Ag₂C₂O₆Zn (C2/m) / r2SCAN + spin-orbit coupling / E_g (r2SCAN+SOC): 1.81 eV